Computed values

formula; space group; method; remark; ΔE_mix vs. R3̄ RbLi₂InCl₆ and R3̄ RbLi₂InBr₆ [meV per atom]
RbLi₂InBrCl₅; P1; HSE; doubtful: it includes the strain energy of another functional's geometry; 0.694